First-principles data

| Formula | Case | Theory | Remark | Result |
|---|---|---|---|---|
| ionizing electron–Cr(PF3)3 collision in the gas phase that yields the Cr(PF3)2 cation, a neutral PF3 fragment and 2 free electrons | - | PBE0-D3(BJ)//ωB97X-D3(BJ) | not checked against measurements; a ground state's spin is unsure | thermochemical threshold at 0 K 6.69 eV |
| pristine Mo(110) | reaction Mo(C6H6)2 → C12H11Mo* + H* (by C-H scission) at a full inhibitor layer of acetylacetone (enol) (bound by Hacac → C5H7O2* + ½ H2; 3.3 per nm²), less one molecule per cell,, cell footprint 1.54 nm² | optB88-vdW//r2SCAN+rVV10 | not checked against measurements; a spectator ligand has slipped on or left its metal; a structure isn't fully relaxed; from a constrained structure, not a true saddle | TS energy relative to separated reactants 1.59 eV; activation energy Ea referenced to the adsorbed state 2.52 eV; inhibitor-induced shift in transition-state energy (inhibited minus uninhibited surface, each at its best site) 4.22 eV |
| orthorhombic antipolar Hf0.5Zr0.5O2 (space group No. 61, Pbca) containing silicon on 6.25% of its cation sites | in-plane cell vectors of the polar phase's (001) plane scaled by +2% biaxial strain, own orientation of lowest energy, one special quasi-random Hf15Zr15Si2O64 cell | DFT (PBEsol) | not checked against measurements | shortest edge length of the pseudo-cubic unit cell 4.910 Å; intermediate pseudocubic lattice constant 5.118 Å; maximum pseudocubic lattice parameter 5.388 Å |
| an extra La atom in amorphous Al2SiO5 | charge 0, mean over cells' lowest sites | r2SCAN meta-GGA | this method missed its lab check; a learned potential made the glass; charge or spin leaves the guest in some cells | distance between La and the closest atom 2.38 Å |
| amorphous InGaZnO4 of low density (5.53 g/cm³) | Ga atom (bonded to 4 O; 3.45 Å from the defect) at an O vacancy holding two H (charge 0; as two H on metals; the missing O was bonded to 2 In and 1 Zn; nearest metals In at 2.0 Å, Zn at 2.1 Å, In at 2.1 Å, Zn at 3.6 Å and Zn at 3.6 Å) | LAK on r2SCAN geometries | such values missed their lab check; a learned potential made the glass | gallium-71 quadrupolar coupling C_Q 17.5 MHz |
| Σ5 (001) twist grain boundary in rock-salt ZrN | - | DFT (PBEsol) | not checked against measurements | grain boundary formation energy 2.295 J m-2 |
| the gas-phase reaction GeMe3F → GeMe3 + F | - | a collision-limit estimate on ωB97M(2)//PBE0-D3(BJ) | not checked against measurements | log10(k∞,max/s⁻¹) at 200 °C -44.7; log10(k∞,max/s⁻¹) at 300 °C -33.9; log10(k∞,max/s⁻¹) at 400 °C -26.3 |
| ferroelectric orthorhombic hafnia | point defect Y_Hf | r2SCAN meta-GGA | - | net atomic charge of Y from Bader analysis, defect charge state +1 2.23 e; net atomic charge of Y from Bader analysis, defect charge state -1 2.25 e |